DFT results

## Ta2Mo [I4/mmm]
RPA on RPBE's orbitals, for r²SCAN's lowest face results
RPA surface energy: 2.97 J m⁻²

## tetragonal SiS2
RPA on RPBE's orbitals, for r²SCAN's lowest face results
RPA surface energy: 0.74 J m⁻²

## LiZrGa2 [P4/mmm]
RPA on RPBE's orbitals, for r²SCAN's lowest face results
RPA surface energy: 1.50 J m⁻²

## rhombohedral ZrNbC2 [R-3m]
RPA on RPBE's orbitals, for r²SCAN+rVV10's lowest face results
RPA surface energy: 1.91 J m⁻²

## Y3Mg2Os [Cmmm]
RPA on RPBE's orbitals, for r²SCAN's lowest face results
RPA surface energy: 0.95 J m⁻²

## rutile TaO2 [P42/mnm]
RPA on RPBE's orbitals, for r²SCAN's lowest face results
RPA surface energy: 1.34 J m⁻²

## AlB2-type YB2 [P6/mmm]
RPA on RPBE's orbitals, for r²SCAN's lowest face results
RPA surface energy: 2.00 J m⁻²

## orthorhombic ScZr2Sb [Cmcm]
RPA on RPBE's orbitals, for r²SCAN+rVV10's lowest face results
RPA surface energy: 1.03 J m⁻²

## tetragonal SrScPt [P4/nmm]
RPA on RPBE's orbitals, for r²SCAN+rVV10's lowest face results
RPA surface energy: 0.43 J m⁻²

## cubic perovskite BaNbO3 [Pm-3m]
RPA on RPBE's orbitals, for r²SCAN+rVV10's lowest face results
RPA surface energy: 1.38 J m⁻²

## L10 TiGa [P4/mmm]
RPA on RPBE's orbitals, for r²SCAN's lowest face results
RPA surface energy: 1.72 J m⁻²

## alpha-Ta2C [P-3m1]
RPA on RPBE's orbitals, for r²SCAN's lowest face results
RPA surface energy: 2.99 J m⁻²

## rhombohedral MgCN2 [R-3m]
RPA on RPBE's orbitals, for r²SCAN+rVV10's lowest face results
RPA surface energy: 0.58 J m⁻²

## tetragonal ZrIn [P4/mmm]
RPA on RPBE's orbitals, for r²SCAN's lowest face results
RPA surface energy: 1.49 J m⁻²

## orthorhombic Li2GeO3 [Cmc2_1]
RPA on RPBE's orbitals, for r²SCAN+rVV10's lowest face results
RPA surface energy: 0.70 J m⁻²

## trigonal TiTaN [P3m1]
RPA on RPBE's orbitals, for r²SCAN's lowest face results
RPA surface energy: 2.46 J m⁻²